Calculated properties

TiHf<sub>3</sub>O<sub>8</sub> (Pm), N-for-O substitution (site 4 of 8), 1 out of 32 / r2SCAN / total magnetic moment per cell 1 μ_B / largest local spin magnetic moment μ<sub>spin</sub> 0.683 μ_B
CrHfN(100) slab (P4/nmm), d<sub>slab</sub> = 6.2 Å / PBEsol (remark: doubtful) / near-Fermi-level density of states (DOS, window half-width ≈ 0.2 eV) 0.580 states/eV per atom